DFT results

crystal, space group, system, theory, remark, "adsorption energy per F atom (against ½ F2, negative if bound, without zero-point energy) [eV]"
TaN, "P6̄m2, #187", "isolated 0.72 nm thick (0001) slab, 5 atomic layers, Ta-terminated on both sides, ordered F adlayer of 6.7 atoms/nm² on the top surface", RPBE on rescaled r²SCAN geometries, not checked against measurements, -4.52
MoSi₂, "I4/mmm, #139", "isolated 2.94 nm thick (110) slab, 13 atomic layers thick, top surface covered by an ordered fluorine overlayer at 5.6 atoms nm⁻²", RPBE on rescaled r²SCAN geometries, not checked against measurements, -3.44